1. rhombohedral rubidium hexafluoroiridate(V) (RbIrF6) [R-3m, no. 166]: PBEsol net moment 0.2 μB per atom
2. tetragonal iron digermanide (FeGe2) [P4/mmm, no. 123], ferromagnetic (001) planes stacked antiferromagnetically: HSE06 net moment 0.0 μB per atom